Q: What does HSE06 give for the (0001) surface of BaMg2FeH8 [P-3m1] (ending in 3 H over Mg, from the bulk band edges)?
A: The EA is 2.05 eV.